Computed values

Calculations on Ti5NiSb3 in No. 193 with r2SCAN meta-GGA (remark: the magnetic order is undecided) yield a net magnetic moment μ of 0.00 μ_B/atom.
Calculations on Pb2FeTaO6 in No. 146 with r2SCAN meta-GGA yield a net magnetic moment μ of 0.00 μ_B/atom.
With r²SCAN+rVV10, we obtain for Mg3GeS4 in No. 65 a net magnetic moment μ of 0.00 μ_B/atom.
Calculations on Gd6IrAg2 in No. 189 with r2SCAN meta-GGA yield a net magnetic moment μ of 5.39 μ_B/atom.